{"compound": "Al0.75Sc0.25N (wurtzite), Mg content 8.33% and Hf content 8.33% of cation sites", "system": "zero pressure, single Al28Sc12Hf4Mg4N48 SQS realization, uniform (no nucleation or domain walls) switching through the layered hexagonal structure", "method": "HSE06 on r2SCAN+rVV10 geometries", "computed Eg (at the transition state) [eV]": 2.76}
{"compound": "lone S ad-atom directly on InAs(110), with no layer in between", "method": "HSE06//r2SCAN+rVV10", "remark": "the same calculation in r2SCAN+rVV10 missed its lab check on barriers", "Ed (hopping, easiest direction) [eV]": 0.795, "second-lowest directional hopping barrier for surface diffusion [eV]": 1.367}
{"compound": "diamond(100)-(2×1), with one H on each dimer atom", "system": "etch step (*C)2(*CH)CH + HF(g) → (*C)2(*CH)CF + H2(g) (HF replacing H), 1.01 nm² cell", "method": "transition-state theory on r2SCAN+rVV10", "remark": "this method missed its lab check on barriers", "log10(r/s⁻¹) for barrier crossing per vacant site from the gas at 1 Torr and 25 °C": -56.3, "log10(r/s⁻¹) for barrier crossing per vacant site from the gas at 1 Torr and 250 °C": -30.5, "log10(r/s⁻¹) for barrier crossing per vacant site from the gas at 1 Torr and 600 °C": -16.5, "log₁₀[k(25 °C)/s⁻¹] for reaction from the adsorbed complex": -50.7, "log₁₀[k(250 °C)/s⁻¹] for reaction from the adsorbed complex": -23.9}
{"compound": "gallium zinc oxide (amorphous, 2 Ga per 1 Zn)", "system": "O atom (neighbours Ga at 1.84 Å (which has 4 O), Ga at 1.88 Å (3 O), Zn at 1.94 Å (4 O); 2.94 Å from the defect) at an O vacancy (charge 0; the missing O was bonded to 3 Ga; nearest metals Ga at 1.4 Å, Ga at 1.9 Å, Ga at 2.7 Å, Zn at 3.2 Å and Ga at 3.5 Å)", "method": "HSE06 ΔSCF on r2SCAN geometries", "remark": "not checked against measurements; a learned potential made the glass", "O 1s chemical shift in binding energy, referenced to the average of all O sites in the defect-free film [eV]": -0.80}
{"compound": "pre-reactive complex for the protonolysis reaction BBr3 + CH3C(O)OH → BBr2OC(CH3)(O) + HBr in the gas phase", "system": "spin singlet", "method": "ωB97X-D3(BJ)", "ΔS(298 K, 1 bar) relative to separated reactants [J/(mol K)]": -169.5, "sum of Hirshfeld charges on the atoms of the first reactant [e]": -0.37}
{"compound": "ferroelectric orthorhombic hafnium oxide", "system": "Ta–Zr complex (Ta_Hf–Zr_Hf), charge -1, spin 1, about C1 symmetry, nucleus: O with 2 Hf at 2.08 to 2.09 Å and 1 Ta at 2.12 Å, 2.12 Å from the atom with the most spin", "method": "HSE06 hybrid DFT", "remark": "the electron may be partly the host's own", "smallest-magnitude principal value of the ¹⁷O hyperfine tensor [MHz]": 1.69, "¹⁷O principal hyperfine coupling constant (middle by magnitude) [MHz]": 3.38, "principal component of A(¹⁷O) with the largest absolute value [MHz]": 6.23, "core spin-polarisation contribution to A_iso(¹⁷O) [MHz]": 0.42}
{"compound": "shorted metal-ferroelectric-metal structure of Pca2_1 ZrO2(111) with Ru(0001) as top and bottom electrodes", "system": "6 cation planes thick, hcp Ru strained to fit the film, abrupt single-domain model, polarization counted from cubic fluorite, with 1/2 O removed for each outermost cation at its top interface, polarized away from the top interface", "method": "RPBE on r2SCAN+rVV10 geometries", "remark": "not checked against measurements", "through-thickness electric field in the film (positive along P, negative against it) [MV/cm]": 2.5}
{"compound": "amorphous InGaZnO_x (In/Ga/Zn molar ratio 1/3/2)", "system": "Ga atom (bonded to 4 O; 3.55 Å from the defect) at interstitial H (charge +1; as a hydroxyl; nearest metals Zn at 2.2 Å, Zn at 2.4 Å, In at 2.6 Å, Zn at 2.6 Å and Ga at 2.9 Å)", "method": "LAK on r2SCAN geometries", "remark": "such values missed their lab check; a learned potential made the glass", "⁷¹Ga QCC (C_Q) [MHz]": -13.6}
{"compound": "bare Rh(111)", "system": "ordered monolayer of the carboxylic acid C3H6O2 (R-COOH → RCOO* + ½ H2, R = ethyl), 5.36 molecules per nm², 1 per cell", "method": "optB88-vdW on rev-vdW-DF2 geometries", "remark": "not checked against measurements", "energy of reaction per attached molecule starting from the unfunctionalised substrate and the gas (negative if downhill) [eV]": -1.18}
{"compound": "gas-phase dissociative ionization e⁻ + MgCp(OtBu) → MgCp⁺ + OtBu + 2 e⁻", "method": "PBE0-D3(BJ)//ωB97X-D3(BJ)", "remark": "not checked against measurements", "minimum energy thermochemically required for the reaction at 0 K [eV]": 10.52}
{"compound": "H loss from SiH3Cl* to give SiH2Cl* and H* on the Si-terminated (10-12) facet of NbSi2 already carrying 9.1 Cl adatoms per nm²", "system": "slab cell with a surface area of 1.53 nm²", "method": "harmonic transition-state theory on RPBE//rev-vdW-DF2", "remark": "the layer has a lower arrangement that the search missed; the surface itself rearranges; counts from the reactant's rearranged layer; the top may be too high, as its layer is in a higher form than the reactant's; the search may have missed a lower arrangement of the layer; may include a further rebuilding of the surface; the barrier may be far too high, as the top wasn't joined to the reactant; no saddle, as the path falls straight to the products", "base-10 logarithm of the reaction probability per incident gas molecule at 300 °C, if not blocked by the layer": -14.8}
{"compound": "HI adsorbed on Mo(110) precovered with 4.5 N(CH3)2 per nm²", "system": "1.12 nm² cell", "method": "r2SCAN+rVV10//rev-vdW-DF2", "remark": "the same calculation in rev-vdW-DF2 missed its lab check on clean surfaces; the layer rearranges into a higher form than its reference, and a lower one may exist; an adsorbed state may be short-lived", "ΔE_ads relative to the clean surface (positive = weaker adsorption) [eV]": 0.52}